DFT results

reaction Si(SiH3)(OH)2-SiH3 + H2O (Si-Si cleavage, aqueous, Si cluster model), model with 6 extra explicit waters, reacting associatively in pure water
functional: LC-ωPBE-D3(BJ)/SMD//B3LYP-D4
remark: this method missed its lab check; in ωB97M-V/SMD it lies below a neighboring minimum, so is no barrier from that side
ΔG at 25 °C from the separated reactants to the first transition state (Si–O bond formation with hydrogen transfer): 69.5 kJ mol⁻¹

cleavage of the Si–Si bond in the Si cluster model Si(SiH3)F2-SiH3 by aqueous HF2⁻, no further explicit waters, etchant at 1 mol/L, associative path
functional: PBE0-D3(BJ)/SMD//B3LYP-D4
remark: this method missed its lab check; no saddle was found, so a constrained structure stands in for it; in ωB97M-V/SMD it lies below a neighboring minimum, so is no barrier from that side; with so few waters the separated reactants lie too high, so the etchant seems too reactive
free energy of the Si–F bond-forming transition state TS1 relative to the isolated reactants at 25 °C: 24.5 kJ mol⁻¹